Simulation summary

* Co₃Cu₅In₁₆ (space group P4/mmm, No. 123): r2SCAN shear modulus 35 GPa, Young's modulus 90 GPa
* Hf₄In₂C₃Bi₂ (space group P-3m1, No. 164): r2SCAN+rVV10 shear modulus 27 GPa, Young's modulus 71 GPa
* manganese molybdate (space group Cmcm, No. 63): r2SCAN+U shear modulus 33 GPa, Young's modulus 82 GPa
* Ru₅Al₆ (space group Immm, No. 71): r2SCAN shear modulus 94 GPa, Young's modulus 241 GPa
* Ni₂Ir₃Zn₃ (space group P4/mmm, No. 123): r2SCAN shear modulus 101 GPa, Young's modulus 263 GPa
* SiTeS (space group P-1, No. 2): r2SCAN+D4 shear modulus 8 GPa, Young's modulus 19 GPa
* GaAsS₄ (space group I-4, No. 82): r2SCAN+rVV10 shear modulus 17 GPa, Young's modulus 41 GPa
* Mo₃AlB₈ (space group P6/mmm, No. 191): r2SCAN shear modulus 153 GPa, Young's modulus 390 GPa
* M'-lutetium tantalate (space group P2/c, No. 13): r2SCAN shear modulus 70 GPa, Young's modulus 180 GPa
* ZrCuHg (space group Pnma): r2SCAN shear modulus 37 GPa, Young's modulus 99 GPa
* Ge₄Se₃S (space group Pm, No. 6): r2SCAN+rVV10 shear modulus 21 GPa, Young's modulus 51 GPa
* CoMn₂Rh₃O₈ (space group R-3m, No. 166): r2SCAN shear modulus 57 GPa, Young's modulus 156 GPa
* ThTaMoO6 (space group P21/c): r2SCAN+rVV10 shear modulus 84 GPa, Young's modulus 219 GPa
* GdHf₆NbO₁₆ (space group P1, No. 1): r2SCAN shear modulus 84 GPa, Young's modulus 214 GPa
* Hf11Nb5N16 (space group I4mm): PBEsol shear modulus 157 GPa, Young's modulus 399 GPa
* HgGeSiO₅ (space group C2/c, No. 15): r2SCAN shear modulus 67 GPa, Young's modulus 174 GPa
* chromatite (calcium chromate): r2SCAN shear modulus 31 GPa, Young's modulus 82 GPa
* Ba₅SiB₂N₆ (space group Imm2, No. 44): r2SCAN+rVV10 shear modulus 30 GPa, Young's modulus 78 GPa
* RbFe(CO₃)(SeO₃) (space group R3, No. 146): r2SCAN+U+rVV10 shear modulus 26 GPa, Young's modulus 65 GPa
* Ca18OsO19 (space group R-3): r2SCAN shear modulus 80 GPa, Young's modulus 197 GPa
* Hf8Cd2Al2N5 (space group R3m): r2SCAN shear modulus 107 GPa, Young's modulus 263 GPa
* Sr₄Ce₄O₁₁(O₂) (space group P1, No. 1): r2SCAN shear modulus 53 GPa, Young's modulus 138 GPa
* Sb₂TeSe₃ (space group P2₁/m, No. 11): r2SCAN+rVV10 shear modulus 16 GPa, Young's modulus 39 GPa
* magnesium dimolybdate (space group Pa-3, No. 205): r2SCAN shear modulus 22 GPa, Young's modulus 53 GPa